Computed values

1. ScAlCl6 [R-3], Hg incorporated on the Al sublattice (Hg_Al), substituted fraction x = 1/4: DFT-r2SCAN total spin moment per cell 1 μB, largest local magnetic moment (spin contribution) 0.080 μB
2. CsLaS2 [R-3m], Cl substituting for S, 1 in 14: MACE-MPA-0 (machine-learned potential) ΔE_sub -0.57 eV
3. YSc5In2N8 [R3m], Si incorporated on the N sublattice (Si_N) (site 7 of 8), substituted fraction x = 1/24: optB88-vdW (remark: doubtful: the moment doesn't fit the electron count, so bands are partly filled on this k-mesh) total spin moment per cell 0.882 μB, largest local magnetic moment (spin contribution) 0.235 μB
4. K2S [Fm-3m], (111) face, film 12.9 angstroms in thickness: LAK ionization potential 3.42 eV